Simulation summary

| crystal | system | method | remark | saddle-point energy with respect to the gaseous reactant [eV] |
|---|---|---|---|---|
| reaction Ir(EtCp)(cod)* → Ir(cyclo[C(CHCH3)CHCHCHCH])(cod)* + H* on Ir(111) precovered with 3.7 CO per nm² | 1.61 nm² cell, cod: 1,5-cyclooctadiene | RPBE//rev-vdW-DF2 | any barrier to entering the layer is left out | 1.44 |
| dissociation of adsorbed CH₃OH into adsorbed CH₃O and H on (CH₃)₃CN-precovered Mo(321) (3.0 (CH₃)₃CN per nm²) | periodic surface cell of 1.67 square nanometres | optB88-vdW//rev-vdW-DF2 | the same calculation in rev-vdW-DF2 missed its lab check on clean surfaces' barriers; the layer has a lower arrangement that the search missed; the search may have missed a lower arrangement of the layer; any barrier to entering the layer is left out | -0.57 |
| reaction Al(CH3CH(CH2)CH3)3* → Al(CH3CH(CH2)CH3)2* + CH3CH(CH2)CH3* on Al/Sc-terminated Al3Sc(111) precovered with 2.0 (MeCp) per nm² | periodic surface cell of 2.03 square nanometres | r²SCAN+rVV10//rev-vdW-DF2 | the same calculation in rev-vdW-DF2 missed its lab check on clean surfaces' barriers; the surface itself rearranges; any barrier to entering the layer is left out | -1.03 |
| HCOOH* → COOH* + H* on Rh(211) precovered with 1.7 hfac nm⁻² | 1.78 nm² cell, hfac: hexafluoroacetylacetonate | optB88-vdW//rev-vdW-DF2 | the same calculation in rev-vdW-DF2 missed its lab check on clean surfaces' barriers; the layer has a lower arrangement that the search missed; the search may have missed a lower arrangement of the layer; any barrier to entering the layer is left out; the saddle is mainly another motion than the bond's breaking | -0.70 |
| surface reaction (CH₃)₂NNH₂* → N(CH₃)₂* + NH₂* on the (0001) facet of Ru precovered with 0.6 p-cymene nm⁻² | 1.59 nm² cell, cymene: p-cymene | RPBE//rev-vdW-DF2 | any barrier to entering the layer is left out | 0.09 |
| SiH₃Cl* → SiH₂Cl* + H* on Cl-precovered, Si-terminated CoSi₂(111) (9.9 Cl/nm²) | periodic surface cell of 1.12 square nanometres | r²SCAN+rVV10//rev-vdW-DF2 | the same calculation in rev-vdW-DF2 missed its lab check on clean surfaces' barriers; the layer has a lower arrangement that the search missed; the surface itself rearranges; the layer rearranges into a higher form than its reference, and a lower one may exist; may include a further rebuilding of the surface; DFT didn't follow the whole path | 1.79 |
| the reaction SiH2Cl2* → SiH2Cl* + Cl* on Si-terminated Mo3Si(110) precovered with 17.7 Mo per nm² | 1.35 nm² cell | rev-vdW-DF2 | this method missed its lab check on clean surfaces' barriers; a reactant or product has no intact minimum; further bonds break past the saddle | -1.19 |
| the reaction SiH2I2* → SiHI2* + H* on Ru/Si-terminated CsCl-type RuSi(110) precovered with 5.1 I per nm² | 0.97 nm² cell | RPBE//rev-vdW-DF2 | - | 1.86 |